We ran PBEsol on AgHg2GaSe2S2 (Fmm2) (remark: doubtful: the gap is so narrow that the bands may be crossed or inverted) and found that its theoretical bandgap energy is 0.02 eV.